Computed values

| Crystal | Method | Calculated bandgap energy Eg from HISS [eV] | Calculated difference between the lowest direct and fundamental band gaps (E_dir − Eg) in HISS [eV] |
|---|---|---|---|
| orthorhombic perovskite zinc metagermanate | HISS | 5.12 | 0.00 |